First-principles data

At the HSE06 level, Cl_O in L-SbOF (remark: further charges may be stable) shows a trap level E_t − E_v (+/−) of 3.04 eV and a trap depth E_c − E_t (+/−) of 1.15 eV.
At the r2SCAN+rVV10 level, Sr3AlAs3(201) in Cmce, orthorhombic (top layer Sr, then As, Sr, As, Al, Sr, As and Sr) shows an outward shift δz of outer Sr atoms with respect to mid-slab of -0.26 Å.